DFT results

[hybrid DFT (HSE06)] ZB GaAs, Ir-for-Ga substitution, charge +1, spin 1/2, about C3v symmetry, nucleus: As with 4 Ga at 2.45 to 2.46 Å, 6.22 Å from the atom with the most spin, mean of 3 alike (remark: sensitive to the k-mesh; the isotropic part lacks core polarization; in a test radical the isotropic part was over 25% off the all-electron value): Fermi contact hyperfine constant of ⁷⁵As = 38.2 MHz, b(⁷⁵As) (anisotropic hf term, A∥ = a + 2b) = 5.77 MHz
[HSE06+D3(BJ)//r2SCAN+rVV10] adsorbed Zn monomer on ML 1T-ZrS2 (remark: the same calculation in r2SCAN+rVV10 missed its lab check on metal adatoms; the program warned about an electronic state; may depend on the cell and k-mesh): energy of adsorption from the free atom (negative for stable adsorption) = -0.088 eV
[r2SCAN+rVV10//rev-vdW-DF2] reaction HI* → H* + I* on Al-terminated γ-TiAl(110) precovered with 7.3 I per nm², 1.37 nm² cell (remark: the same calculation in rev-vdW-DF2 missed its lab check on clean surfaces' barriers; the layer has a lower arrangement that the search missed; the surface itself rearranges; counts from the reactant's rearranged layer; the search may have missed a lower arrangement of the layer; may include a further rebuilding of the surface; the slab's lower magnetic state isn't used): saddle-point energy with respect to the gaseous reactant = 0.17 eV
[ωB97X-D3(BJ)] saddle point for the gas-phase Mo(CH2CHCH2)4 + HI → Mo(CH2CHCH2)3I + CH3CHCH2 protonolysis reaction, singlet path, step 2 of 2: scissile Mo–C bond distance = 2.60 Å, Mayer bond index of the Mo-C bond that the reaction cleaves = 0.86, scissile H–I bond distance = 3.84 Å, Mayer bond index of the H-I bond that the reaction cleaves = 0.00, Mo–I separation for the bond created by the reaction = 4.52 Å, Mayer bond order for the molybdenum–iodine bond established in the course of the reaction = 0.06
[PBEsol on r2SCAN geometries] TiC (Fm-3m), interstitial Ga (remark: not checked against measurements; it pushes an atom of C off its site): heat of solution of Ga from bulk gallium = 5.79 eV
[RPBE//rev-vdW-DF2] reaction Rh(hfac)(CO)2* → Rh(CO)2* + hfac* on Rh(211) precovered with 10.1 H per nm², 1.78 nm² cell, hfac: hexafluoroacetylacetonate (remark: the barrier may be far too high, as the path may not begin at the reactant's lowest pose; DFT didn't follow the whole path; the reactant is unbound in this method, so this means little): ETS − EIS, with the adsorbed reactant as initial state = 0.64 eV
[DD-r2SCAN] bixbyite In2O3, defect pair of an In monovacancy and a N-for-O substitution, on the In site with 6 O neighbours at a mean 2.19 Å, net spin 1 μB at charge +3 and 0 μB at charge +2 (remark: it has rearranged away from the named sites; one charge is never the lowest (negative U); the same atoms are lower as another defect; such barriers missed their lab check, and real ones can be far lower): height of the crossing point above the initial-state minimum in the configuration coordinate diagram, electron capture at q = +3 = 0.52 eV, nonradiative electron capture barrier in the Marcus approximation, charge state +3 before capture = 0.56 eV
[hybrid DFT (HSE06)] HfSiO4 (I41/amd), Al on Si's site next to F on O's site, charge +1, spin 1/2, about C1 symmetry, nucleus: O with 1 Si at 1.63 Å and 2 Hf at 2.13 to 2.27 Å, 2.77 Å from the atom with the most spin: smallest-magnitude principal value of the ¹⁷O hyperfine tensor = 0.84 MHz, intermediate-magnitude principal value of the ¹⁷O hyperfine tensor = 1.00 MHz, largest-magnitude principal value of the ¹⁷O hyperfine tensor = -13.6 MHz, core-polarisation term of the isotropic ¹⁷O HFCC = 3.81 MHz
[LAK ΔSCF on r2SCAN geometries] a-Ga-Zn-O (cation ratio Ga:Zn = 5:1), metal atom (of those within 4 Å) whose 1s level changes most at interstitial H (charge +1) (remark: not checked against measurements; a learned potential made the glass; some sites include a lasting rearrangement of the glass): intersite spread in the chemical shift of the Ga 2p photoelectron binding energy (1σ, restricted to the 22 sites where that atom is Ga) = 0.27 eV, intersite spread in the chemical shift of the Zn 2p photoelectron binding energy (1σ, restricted to the 11 sites where that atom is Zn) = 0.53 eV
[HISS] interstitial H near the interface of amorphous Al2O3 on monolayer MoS2, 0.4 Å into the amorphous Al2O3 from interface 1, bonded to 1 O at charge +1, bonded to 1 S at charge -1, Fermi level at the VBM of monolayer MoS2, against H2 molecules (remark: one site in one model; not checked against measurements): E_form(q = +1) = -2.33 eV, E_form(q = -1) = 3.32 eV
[LAK on r2SCAN geometries] amorphous phase of In-Ga-Zn-O with 2:1:3 cation stoichiometry, O atom (bonded to 3 In and 1 Zn; 2.69 Å from the defect) at an O vacancy holding two H (charge +2; as one H on metal and a hydroxyl; the missing O was bonded to 4 In; nearest metals In at 2.2 Å, In at 2.2 Å, In at 2.5 Å, Zn at 3.0 Å and In at 3.1 Å) (remark: such values missed their lab check; a learned potential made the glass; includes a lasting rearrangement of the glass): C_Q(¹⁷O) = -1.71 MHz
[PBEsol ΔSCF on r2SCAN+rVV10 geometries] Ge(100)-(2×1), with one OH and one H on each dimer, and every OH on the same side of the row, surface Ge atom (bonded to O and Ge, and to 2 O of the adsorbate; 1.2 Å below the adsorbate-free surface's top heavy atom) beside reacted O3 (split into O (on Ge) and O2 (on Ge)), coverage 0.78 per nm² (remark: a 3p hole stands in for the 3d one; other products may be lower): EB(Ge 3d5/2) (adsorbate-free surface E_vac = 0, calibrated to one experimental line) = 35.14 eV, Ge 3d5/2 BE shift from the substrate signal = 1.27 eV